compound; symmetry; method; average electron effective mass (G0W0) [m_0]
Ag3AsSe4; Pmn21, no. 31; G₀W₀@r²SCAN, with spin-orbit coupling where it matters, averaged at 300 K, over all directions; 0.169
In2GeTe; I-42d; G₀W₀@r²SCAN, with spin-orbit coupling where it matters, averaged at 300 K, over all directions; 0.03